Computed values

With r2SCAN, we obtain for SnHf2Pb3O9 [Cm] an average first-shell bond length around the Hf site of 2.071 Å.